Computed values

In3AlSb3As (space group Pmm2, #25) by PBEsol → shear modulus (Hill average) 23.52 GPa, Young's modulus (Hill average) 60.58 GPa, highest zone-centre vibration of the computed cell 308.6 cm⁻¹, energy of mixing from In3AlAs4 and In3AlSb4 in the Pmm2 structure 13.07 meV/atom, Poisson's ratio (Hill average) 0.288, Vickers hardness (empirical estimate) 3.551 GPa
Zn3WN4 (space group I-42m, #121) by PBEsol → shear modulus (Hill average) 63.09 GPa, Young's modulus (Hill average) 167.7 GPa, elastic constant C11 222.4 GPa, elastic constant C12 133.1 GPa, elastic constant C13 135.9 GPa